Formula; Case; Method; Remark; E_seg(Y) relative to the slab's central layers (negative means segregation is preferred) [eV per Y]
vacuum-separated HfO₂ (001) slab containing 6 cation planes and constructed from the non-centrosymmetric orthorhombic structure (space group Pca2_1); c-polar, 1×2 cell, 2 OH⁻ on the +P face and 2 H⁺ on the −P face, 1 Y-for-Hf and 1 H interstitial per 52 Å² cell, dopants in the surface cation layer at the +P end; LDA on r²SCAN+rVV10 geometries; "the same calculation in r2SCAN+rVV10 missed its lab check; includes a rearrangement of a face with the dopants in the middle"; -0.827
a free-standing (0001) film of 7 cation layers cut from wurtzite (P63mc) GaN; 2×2 cell, with 3 × (OH⁻ added on the positive face and H⁺ added on the negative face), doped with 1 Y for Ga per 35 Å² cell, dopants in the outermost cation layer at the polarization's negative face; r²SCAN on r²SCAN+rVV10 geometries; the same calculation in r2SCAN+rVV10 missed its lab check; -0.036